Formula; Symmetry; Theory; Result
ScTaIr₂; I4/mmm, #139; DFT (PBE); ΔHf -0.7 eV/atom
CsSnSbSe₃; R3m, #160; HSE06 hybrid DFT; calculated smallest direct gap 1.33 eV
LiMg₂InTe₄; I4̄, #82; r2SCAN+rVV10; "density 4.29 g/cm³; atomization energy per atom 3.12 eV/atom"
NaIn₂; P6₃/mmc, #194; r2SCAN meta-GGA; magnetic moment 0.0 μ_B/atom